zinc-blende Ge0.5Si0.5 (space group F-43m), hydrogen interstitial (H(i)), ordered cell, defect charge -1 by HSE06 hybrid DFT (remark: from a small supercell, whose images affect the defect strongly) → interatomic distance r between H and its 4th–6th closest Ge atoms 2.95 Å, k_stretch(H–Ge) for the 4th–6th nearest Ge 0.2 eV/Å²